Calculated properties

BEEF-vdW on rev-vdW-DF2 geometries predicts that an ordered monolayer of the carboxylic acid C12H24O2 (R-COOH → RCOO* + H*, R = undecyl, H* on a surface anion) on bare AlN(10-10) (remark: not checked against measurements; a small difference, which magnifies errors) has an incremental reaction energy per added molecule (2.59 → 3.24 nm⁻², negative if exothermic) of -5.2 eV and an incremental reaction energy per added molecule (3.24 → 4.32 nm⁻², negative if exothermic) of -3.2 eV.